{"formula": "HfO2", "sg": "P42/nmc", "case": "(101) surface, 11.7 Å film", "xc": "PBEsol", "ionisation energy [eV]": 6.8}
{"formula": "CdAs", "sg": "Pbca, orthorhombic", "case": "(010) facet, 7.8 Å film", "xc": "HSE06@PBE", "ionisation energy [eV]": 4.9}